Computed values

[r²SCAN+rVV10] orthorhombic CuTe (001) covered by tetragonal Ni2B (101): interfacial work of separation = 1.31 J m⁻², shortest nearest-neighbour distance across the interface = 2.46 Å, contact potential difference Φ(Ni2B) − Φ(CuTe) = 0.29 eV
[r²SCAN+rVV10] α-Li2O (111) covered by tetragonal ZnGeAs2 (101): interfacial work of separation = 0.36 J m⁻², shortest nearest-neighbour distance across the interface = 1.97 Å, interface dipole barrier = 1.44 eV
[r²SCAN+rVV10] Cu(111) on WC-ended W2C(110) (ζ-Fe2N structure): interfacial work of separation = 3.49 J m⁻², work of adhesion (capped at twice the metal surface energy) = 3.49 J m⁻², Young's contact angle = 28 deg, interfacial distance = 1.45 Å
[r²SCAN+rVV10] P4/mmm Ba2Nb5O9(001) on R-3m TlBiS2(10-14) (remark: this method failed a lab check: work of separation): interfacial work of separation = 1.38 J m⁻²
[r²SCAN+rVV10] Fe (110) deposited on O-terminated PtCoO2 (01−11): interfacial work of separation = 3.14 J m⁻², work of adhesion (capped at twice the metal surface energy) = 3.14 J m⁻², Young's contact angle = 84 deg, interfacial distance = 1.43 Å
[r²SCAN+rVV10] P63/mmc V2AlC(0001) on Pm-3m HoTl(111): interfacial work of separation = 2.80 J m⁻², shortest nearest-neighbour distance across the interface = 2.72 Å, contact potential difference Φ(V2AlC) − Φ(HoTl) = 0.66 eV
[r²SCAN+rVV10] Pb (111) deposited on Ta-terminated Ta2B (001): interfacial work of separation = 2.24 J m⁻², work of adhesion (capped at twice the metal surface energy) = 0.93 J m⁻², Young's contact angle = 0 deg, interfacial distance = 2.53 Å
[r²SCAN+rVV10] Na (110) deposited on C49-structured TiSi2 (111): interfacial work of separation = 1.20 J m⁻², work of adhesion (capped at twice the metal surface energy) = 0.53 J m⁻², Young's contact angle = 0 deg, interfacial distance = 1.97 Å
[r²SCAN+rVV10] cubic RbF (100) covered by tetragonal MnO2 (100): interfacial work of separation = 0.23 J m⁻², shortest nearest-neighbour distance across the interface = 3.27 Å, interface dipole barrier = 0.90 eV
[r²SCAN+rVV10] P-6m2 TaN(10-10) on Fd-3m TiW(100) [bcc (100)]: interfacial work of separation = 3.34 J m⁻², shortest nearest-neighbour distance across the interface = 1.93 Å, contact potential difference Φ(TaN) − Φ(TiW) = 1.74 eV
[r²SCAN+rVV10] rhombohedral Ti5Al2C3 (0001) covered by hexagonal Dy (0001): interfacial work of separation = 3.11 J m⁻², shortest nearest-neighbour distance across the interface = 3.04 Å, contact potential difference Φ(Dy) − Φ(Ti5Al2C3) = -1.41 eV
[r²SCAN+rVV10] tetragonal GeO2 (110) covered by half-Heusler YNiSb (110): interfacial work of separation = 1.80 J m⁻², shortest nearest-neighbour distance across the interface = 2.16 Å, interface dipole barrier = -2.02 eV